{"formula": "an O vacancy near the interface of orthorhombic HfO2(100) on amorphous SiO2", "case": "0.7 Å into the orthorhombic HfO2 from interface 1, at a site bonded to 2 Hf", "xc": "HSE", "remark": "one site in one model; shallow levels aren't counted; a lower state of another sort isn't counted", "most stable charge state for EF at the valence band maximum of orthorhombic HfO2 [e]": 2, "thermodynamically stable charge state at EF = E_CBM of orthorhombic HfO2 [e]": 0.00}